DFT results

Formula; Symmetry; System; Theory; Remark; Result
Bi₄Zn₂Sr₂CaBa; Cm; +3% biaxial strain in the (001) plane, other dimensions held; DFT-r2SCAN; -; "mean distance to the nearest neighbour 3.093 Å; shortest distance from Ca to its first shell of neighbours 3.191 Å; longest distance from Ca to its first shell of neighbours 3.467 Å"
full-Heusler FeCo₂Si; -; +5.4% shear strain between [001] and [110]; DFT-PBEsol; -; "mean distance to the nearest neighbour 2.337 Å; shortest distance from Co to its first shell of neighbours 2.333 Å; longest distance from Co to its first shell of neighbours 2.472 Å"
C₇H₈N₄S; P2₁; -3% biaxial strain in the (001) plane, other dimensions held; HSE06+D3; -; "mean distance to the nearest neighbour 1.187 Å; shortest distance from H to its first shell of neighbours 1.025 Å; longest distance from H to its first shell of neighbours 1.092 Å"
PtReS₂Se₂; Cm; on the lattice of TaPtS2Se2; r2SCAN+D3(BJ); -; "mean distance to the nearest neighbour 2.392 Å; mean distance from the Re site to its 8 nearest neighbours 2.590 Å"
A15 Ta3Au; Pm-3n; -3% biaxial strain in the (111) plane, other dimensions held; DFT-r2SCAN; -; "mean distance to the nearest neighbour 2.629 Å; shortest distance from Ta to its first shell of neighbours 2.556 Å; longest distance from Ta to its first shell of neighbours 3.196 Å"
Ni₂Pt₂Ru₃Mn₃; P4mm; on the lattice of Mn3Fe3Pt2Ni2; DFT-PBEsol; -; "mean distance to the nearest neighbour 2.498 Å; mean distance from the Ru site to its first shell of neighbours 2.658 Å"
SnSi₇C₃Ge₅; R3m; +2.25% shear strain between [1-100] and [11-20]; DFT-r2SCAN; -; "mean distance to the nearest neighbour 2.130 Å; shortest distance from Si to its first shell of neighbours 1.889 Å; longest distance from Si to its first shell of neighbours 2.376 Å"
Ag₃RbF₆; Cmmm; on the lattice of KAg3F6; DFT-r2SCAN; -; "mean distance to the nearest neighbour 2.166 Å; mean distance from the Rb site to its 8 nearest neighbours 2.816 Å"
CuPtPTe₂; Cmc2₁; +2% biaxial strain in the (100) plane, other dimensions held; DFT-r2SCAN; -; "mean distance to the nearest neighbour 2.515 Å; shortest distance from Te to its first shell of neighbours 2.526 Å; longest distance from Te to its first shell of neighbours 2.758 Å"
Ti3Ru5Al2; P4/mmm; on the lattice of Ti3Co5Al2; DFT-r2SCAN; -; "mean distance to the nearest neighbour 2.527 Å; mean distance from the Ru site to its first shell of neighbours 2.627 Å"
FeKF₆; R3̄; on the lattice of KOsF6; DFT-PBEsol; -; "mean distance to the nearest neighbour 1.914 Å; mean distance from the Fe site to its 6 nearest neighbours 1.773 Å"
Ge₂SiN₄; Fd3̄m; -2.25% biaxial strain in the (001) plane, other dimensions held; DFT-PBEsol; -; "mean distance to the nearest neighbour 1.821 Å; shortest distance from N to its first shell of neighbours 1.769 Å; longest distance from N to its first shell of neighbours 1.981 Å"
TiBrI₂; Ama2; +3% uniaxial strain along [010], other dimensions held; r2SCAN+D3(BJ); -; "mean distance to the nearest neighbour 2.690 Å; shortest distance from I to its first shell of neighbours 2.784 Å; longest distance from I to its first shell of neighbours 2.797 Å"
Au6In5; C2/m; -4.5% uniaxial strain along [100], other dimensions held; DFT-r2SCAN; -; "mean distance to the nearest neighbour 2.689 Å; shortest distance from Au to its first shell of neighbours 2.682 Å; longest distance from Au to its first shell of neighbours 3.643 Å"
MoCuO₄; Cmcm; +2.4% uniaxial strain along [100], other dimensions held; DFT-HSE06; -; "mean distance to the nearest neighbour 1.801 Å; shortest distance from O to its first shell of neighbours 1.695 Å; longest distance from O to its first shell of neighbours 2.013 Å"
SnRh₁₀Ge₅; Pm; +3% biaxial strain in the (001) plane, other dimensions held; DFT-r2SCAN; -; "mean distance to the nearest neighbour 2.473 Å; shortest distance from Sn to its first shell of neighbours 2.678 Å; longest distance from Sn to its first shell of neighbours 3.308 Å"
Al₂Pt₄MnCr; P4/mmm; on the lattice of CrMnRh4Al2; DFT-PBEsol; -; "mean distance to the nearest neighbour 2.582 Å; mean distance from the Pt site to its 8 nearest neighbours 2.583 Å"
Au2NiSn; R3m; +1.8% shear strain between [1-100] and [0001]; DFT-r2SCAN; -; "mean distance to the nearest neighbour 2.572 Å; shortest distance from Au to its first shell of neighbours 2.593 Å; longest distance from Au to its first shell of neighbours 2.994 Å"
cubic ScN; -; +1% biaxial strain in the (001) plane, other dimensions held; DFT-r2SCAN; -; "mean distance to the nearest neighbour 2.255 Å; shortest distance from N to its first shell of neighbours 2.255 Å; longest distance from N to its first shell of neighbours 2.278 Å"
FeLa₂BaO₆; R3̄; on the lattice of BaSc2FeO6; DFT-r2SCAN; -; "mean distance to the nearest neighbour 1.985 Å; mean distance from the La site to its 6 nearest neighbours 2.486 Å"
Ti₃ZrSi₃Ge; Pm; +1.8% shear strain between [100] and [010]; DFT-r2SCAN; -; "mean distance to the nearest neighbour 2.515 Å; shortest distance from Si to its first shell of neighbours 2.382 Å; longest distance from Si to its first shell of neighbours 2.919 Å"
ZrNbFe2P2; Pmn21; +3% shear strain between [001] and [010]; DFT-r2SCAN; -; "mean distance to the nearest neighbour 2.364 Å; shortest distance from Fe to its first shell of neighbours 2.220 Å; longest distance from Fe to its first shell of neighbours 2.509 Å"
InFeGaF6; C2; -; DFT-HSE06; doubtful: two programs disagree under PBEsol; "mean distance to the nearest neighbour 2.024 Å; lattice constant c 5.999 Å"
Mo₂VTiN₄; P3m1; on the lattice of ZrVMo2N4; DFT-r2SCAN; -; "mean distance to the nearest neighbour 2.160 Å; mean distance from the Ti site to its 6 nearest neighbours 2.169 Å"